Calculated properties

K2ThO3 [C2/m]
functional: r²SCAN
hole eff. mass (9° from bc-plane normal): 5.3 m₀
mh* along b: 5.4 m₀
hole effective mass mh* at 9° from [001]: 22 m₀

strontium thorium neptunium nitride Sr3Th2NpN6 [C2/m, no. 12]
functional: r2SCAN shifted to the HSE06 gap
principal index of refraction at λ = 589 nm with vibration direction 33° from c: 2.50
refractive index for 589 nm light polarised parallel to the b-axis: 2.59
principal refractive index at 589 nm (14° from a): 2.61

Na2CuF6 [P21/c]
functional: r2SCAN + spin-orbit coupling
magnetocrystalline anisotropy coefficient: 0.036 MJ/m³
magnetic anisotropy energy (MAE): 0.025 meV per magnetic atom

Y4IrSe2S [Imma]
functional: r²SCAN
average net Bader charge per Y atom: 1.77 e
average net Bader charge per Ir atom: -2.48 e
average net Bader charge per Se atom: -1.49 e
average net Bader charge per S atom: -1.60 e

Sr2Zr3O8 [C2/m]
functional: r²SCAN
shear modulus μ: 48.9 GPa
modulus of elasticity: 129 GPa
ν: 0.31
density: 4.79 g cm⁻³
bulk modulus B: 111 GPa
AU: 0.72

Sr-Ir-In-Ga compound SrIrInGa [R3m, no. 160]
functional: r²SCAN
average net Bader charge per Sr atom: 1.39 e
average net Bader charge per Ir atom: -1.54 e
average net Bader charge per In atom: 0.01 e
average net Bader charge per Ga atom: 0.15 e

ScSbTe [Pnma, no. 62]
functional: r2SCAN+rVV10
bulk modulus K: 69 GPa

lutetium nickel silicide Lu3Ni6Si2 [Im-3m, no. 229]
functional: r²SCAN
average net Bader charge per Lu atom: 1.45 e
average net Bader charge per Ni atom: -0.57 e
average net Bader charge per Si atom: -0.38 e

titanium molybdenum gallium carbide TiMo3Ga2C2 [P3m1, no. 156]
functional: r²SCAN
CIE 1976 lightness: 75
color coordinate a*: 0.00
CIELAB yellow-blue coordinate b*: 0.00
C* value in CIELAB color space: 0.00

hafnium arsenide Hf2As [Pnma, no. 62]
functional: r²SCAN
ε″ (interband, 3 eV): 14
ε″ (interband, 5 eV): 11

yttrium cobalt arsenide YCo2As2 [P4/nmm, no. 129]
functional: r²SCAN
formation energy from the elements: -0.69 eV atom⁻¹

La-Pt compound LaPt2 [P6/mmm, no. 191]
functional: r²SCAN
ε″ (interband, 3 eV): 21
ε″ (interband, 5 eV): 8.5

Ba3Al2ZrO8 [P-3m1]
functional: r²SCAN
Ba 5p orbital occupancy per atom: 5.9
occupied Ba 5p band center relative to the valence band maximum: -11.00 eV
Al 3p orbital occupancy per atom: 0.8
occupied Al 3p band center relative to the valence band maximum: -3.12 eV
Zr 4d orbital occupancy per atom: 1.9
occupied Zr 4d band center relative to the valence band maximum: -3.69 eV

hafnium silicide Hf5Si3 [P6_3/mcm, no. 193]
functional: r²SCAN
formation energy from the elements: -0.79 eV atom⁻¹
expt.: formation enthalpy = -133.5 kcal/mol (298 K)

cesium rubidium bromide Cs2RbBr3 [Immm, no. 71]
functional: r2SCAN+rVV10
electron effective mass along a: 0.38 m₀
electron m* (∥ b): 0.39 m₀
effective electron mass in the c direction: 0.39 m₀

LaRh2B2N [I4/mmm, no. 139]
functional: r²SCAN
average net Bader charge per La atom: 1.72 e
average net Bader charge per Rh atom: -0.52 e
average net Bader charge per B atom: 0.75 e
average net Bader charge per N atom: -2.18 e